We ran r2SCAN+rVV10 on the reaction Si-O + NH3 → Si-NH2 + H-O of one molecule with one Si-O bond in vitreous La2Si2O7 (product, representative 1.61 Å bond, attacked Si with 4 O neighbours, leaving O with 1 Si + 2 La neighbours at 95° and 139° to the bond) (remark: a learned potential made the glass; other bonds change too; the attacked bond doesn't fully break) and found that its distance from the attacked Si to the leaving O is 1.85 Å, its distance from the attacked Si to the molecule's N is 1.80 Å, its distance from the molecule's N to the transferred H is 3.36 Å and its distance from the leaving O to the transferred H is 0.99 Å. When the reaction Si-O + H2 → Si-H + H-O of one molecule with one Si-O bond in borosilicate glass with an atomic ratio B:Si = 4:15 (modeled as Si30B8O72) (at one 1.63 Å bond picked for a low transition state and for a low product, with the attacked Si bonded to 4 O, and the leaving O to 1 B and 1 Si at an angle of 137° to the bond, in the product) is calculated with r2SCAN+rVV10 (remark: the glass is a bond-switching model), the distance from the attacked Si to the leaving O is 2.84 Å, the distance from the attacked Si to the molecule's attacking H is 1.47 Å, the distance from the molecule's attacking H to the transferred H is 2.24 Å and the distance from the leaving O to the transferred H is 0.97 Å.